Sn3Ge2C in I-4m2 (+2% uniaxial strain along [001]) was studied in r2SCAN, where its average Poisson strain equals -0.581 %.